Simulation summary

HfWNbN3 (Imm2); SCAN; density of states within about 0.2 eV of the Fermi energy 0.341 states/eV per atom
NbMo (Cmmm); DFT (PBE); density of states within about 0.2 eV of the Fermi energy 0.640 states/eV per atom; avg. Fermi velocity v_F 7.487 10⁵ m/s
V6GeGa (Pm-3); DFT (PBEsol); density of states within about 0.2 eV of the Fermi energy 1.621 states/eV per atom; spin polarization around the Fermi energy -10.06 %; largest local spin magnetic moment μ_spin 0.168 μ_B
Ni2Co3Al5 (P-6m2); DFT-LDA; density of states within about 0.2 eV of the Fermi energy 0.946 states/eV per atom; spin polarization around the Fermi energy -59.02 %; largest local spin magnetic moment μ_spin 1.728 μ_B
YCI, two-dimensional structure, in-plane strain: -1.2%, biaxial; DFT (PBE); density of states within about 0.2 eV of the Fermi energy 0.303 states/eV per atom; strain energy 2.143 meV atom⁻¹; average in-plane stress (tensile positive) -1.137 N/m
zinc-blende NbN (F-43m); SCAN; density of states within about 0.2 eV of the Fermi energy 0.690 states/eV per atom; avg. Fermi velocity v_F 3.948 10⁵ m/s
metallic lithium (Fm-3m), (111) in-plane biaxial strain of +1%; PW91; density of states within about 0.2 eV of the Fermi energy 0.498 states/eV per atom; avg. Fermi velocity v_F 7.993 10⁵ m/s; strain energy 0.464 meV atom⁻¹; average in-plane stress (tensile positive) 0.328 GPa
Ru3Sb4 (C2/m), [010] axis strained uniaxially by +2.25%; DFT (PBEsol); density of states within about 0.2 eV of the Fermi energy 0.589 states/eV per atom; strain energy 3.483 meV atom⁻¹; uniaxial stress (+ tensile, − compressive) 2.632 GPa
MoReS4, sheet, +0.8% biaxial strain in its plane; PW91+SOC; density of states within about 0.2 eV of the Fermi energy 0.580 states/eV per atom
Cu3IBr2 (P-3m1); AM05 (remark: doubtful); density of states within about 0.2 eV of the Fermi energy 0.130 states/eV per atom
Hf2Zr2CN3 (R-3m); WC; density of states within about 0.2 eV of the Fermi energy 0.294 states/eV per atom
GdCuSn (P63mc), [1-100] axis strained uniaxially by +2%; DFT (PBEsol) (remark: doubtful); density of states within about 0.2 eV of the Fermi energy 0.208 states/eV per atom; spin polarization around the Fermi energy 27.45 %
Ta2NbN3 (P-6), +2% biaxial strain in the (10-10) plane, other dimensions held; DFT-LDA (remark: doubtful: the average over energy may be far from the value at the Fermi level itself, and can even change the other way); density of states within about 0.2 eV of the Fermi energy 0.118 states/eV per atom
Pt3Cd3Ga2 (Pmm2), -0.8% uniaxial strain along [001]; rev-vdW-DF2; density of states within about 0.2 eV of the Fermi energy 0.340 states/eV per atom
AgAu3Cu2Sn2 (Pm), (001) in-plane biaxial strain of +3%; DFT (PBE); density of states within about 0.2 eV of the Fermi energy 0.327 states/eV per atom; strain energy 8.248 meV atom⁻¹; average in-plane stress (tensile positive) 2.170 GPa
AgC6 (P6/mmm); DFT (PBE); density of states within about 0.2 eV of the Fermi energy 0.133 states/eV per atom